triclinic MgPd$_{3}$P in P$\bar{1}$, no. 2, neutral Pd-on-P antisite defect (Pd$_{\mathrm{P}}$), simulation box of 30 atoms
functional: r2SCAN
mean outward shift of the defect site's first shell of neighbours: 0.208 Å
largest shift of a host atom: 0.825 Å

tetragonal Ti$_{2}$PtSi$_{2}$ in P4/mbm, no. 127, neutral Ti-on-Pt antisite defect (Ti$_{\mathrm{Pt}}$), simulation box of 30 atoms
functional: r2SCAN
mean outward shift of the defect site's first shell of neighbours: 0.001 Å
largest shift of a host atom: 0.058 Å

hexagonal Ta$_{3}$NbCo$_{12}$ in P$\bar{6}$m2, no. 187, neutral vacancy on the Ta sublattice (V$_{\mathrm{Ta}}$) (site 1 of 2), simulation box of 48 atoms
functional: r2SCAN
mean outward shift of the defect site's first shell of neighbours: -0.143 Å
largest shift of a host atom: 0.173 Å

Ba3SnS4 in Pmm2, neutral S vacancy (next to 5 Ba and 1 Sn), 32-atom cell
functional: r2SCAN
mean outward shift of the defect site's first shell of neighbours: -0.041 Å
largest shift of a host atom: 0.693 Å

cubic NbCo$_{2}$Cu in Fm$\bar{3}$m, no. 225, neutral vacancy on the Co sublattice (V$_{\mathrm{Co}}$), simulation box of 32 atoms
functional: r2SCAN
mean outward shift of the defect site's first shell of neighbours: -0.072 Å
largest shift of a host atom: 0.109 Å

hexagonal Mg$_{2}$Ag$_{3}$Cd$_{3}$ in P$\bar{6}$m2, no. 187, neutral Ag-on-Mg antisite defect (Ag$_{\mathrm{Mg}}$) (site 2 of 2), simulation box of 24 atoms
functional: r2SCAN
mean outward shift of the defect site's first shell of neighbours: -0.011 Å
largest shift of a host atom: 0.040 Å

monoclinic CdGa$_{4}$Bi$_{4}$S in Cm, no. 8, neutral vacancy on the Bi sublattice (V$_{\mathrm{Bi}}$) (site 3 of 4), simulation box of 30 atoms
functional: PBEsol
mean outward shift of the defect site's first shell of neighbours: -0.872 Å
largest shift of a host atom: 3.016 Å

orthorhombic InBPAs in Pmm2, no. 25, neutral vacancy on the In sublattice (V$_{\mathrm{In}}$), simulation box of 32 atoms
functional: r2SCAN
mean outward shift of the defect site's first shell of neighbours: -0.228 Å
largest shift of a host atom: 0.472 Å

Hf3Zr3MnSn2 in P31m, neutral Mn-on-Zr antisite, 27-atom cell
functional: r2SCAN
mean outward shift of the defect site's first shell of neighbours: -0.040 Å
largest shift of a host atom: 0.138 Å

HfZr4TiN6 in Pm, neutral Zr vacancy (site 4 of 4), 24-atom cell
functional: r2SCAN
mean outward shift of the defect site's first shell of neighbours: 0.080 Å
largest shift of a host atom: 0.104 Å

orthorhombic TiMoPd$_{6}$ in Pmm2, no. 25, neutral Mo-on-Ti antisite defect (Mo$_{\mathrm{Ti}}$), simulation box of 32 atoms
functional: r2SCAN
mean outward shift of the defect site's first shell of neighbours: -0.007 Å
largest shift of a host atom: 0.017 Å

orthorhombic HfAgZn$_{14}$ in Amm2, no. 38, neutral vacancy on the Zn sublattice (V$_{\mathrm{Zn}}$) (next to 14 Zn), simulation box of 32 atoms
functional: r2SCAN
mean outward shift of the defect site's first shell of neighbours: -0.042 Å
largest shift of a host atom: 0.095 Å

LiAlSe2 in Pna21, neutral vacancy on the Se sublattice (site 1 of 2), 32-atom supercell
functional: HSE06
mean outward shift of the defect site's first shell of neighbours: -0.105 Å
largest shift of a host atom: 0.576 Å

monoclinic NbWMo$_{2}$Se$_{8}$ in Cm, no. 8, neutral vacancy on the Se sublattice (V$_{\mathrm{Se}}$) (site 2 of 8), simulation box of 24 atoms
functional: r2SCAN+rVV10
mean outward shift of the defect site's first shell of neighbours: -0.035 Å

tetragonal Zr$_{2}$TiNi$_{4}$Sb$_{4}$ in I$\bar{4}$2m, no. 121, neutral Ti-on-Ni antisite defect (Ti$_{\mathrm{Ni}}$), simulation box of 33 atoms
functional: r2SCAN
mean outward shift of the defect site's first shell of neighbours: -0.061 Å
largest shift of a host atom: 0.191 Å

monoclinic RhPt$_{2}$Bi$_{4}$ in C2/m, no. 12, neutral Rh-on-Bi antisite defect (Rh$_{\mathrm{Bi}}$) (5-fold site), simulation box of 28 atoms
functional: r2SCAN
mean outward shift of the defect site's first shell of neighbours: -0.102 Å
largest shift of a host atom: 0.207 Å